DFT results

SiBrI⁻ formation by electron attachment to gas-phase SiHBrI with loss of a neutral hydrogen atom | CCSD(T)//ωB97X-D3(BJ) (remark: not checked against measurements) | 0 K thermochemical threshold energy 0.43 eV
gas-phase electron-impact dissociative ionization LaH2(NH2) + e⁻ → H⁺ + LaH(NH2) + 2e⁻ | PBE0-D3(BJ)//ωB97X-D3(BJ) (remark: not checked against measurements) | 0 K thermochemical threshold energy 16.45 eV
gas-phase dissociative electron attachment e⁻ + Zr(MeCp)2(OMe) → Zr(MeCp)(OMe) + MeCp⁻ | ωB97M-V//ωB97X-D3(BJ) (remark: not checked against measurements) | 0 K thermochemical threshold energy 2.90 eV
dissociative electron attachment to gas-phase Sn(SiH3)3 producing Sn(SiH3)2⁻ and SiH3 | CCSD(T)//ωB97X-D3(BJ) (remark: not checked against measurements) | 0 K thermochemical threshold energy 0.02 eV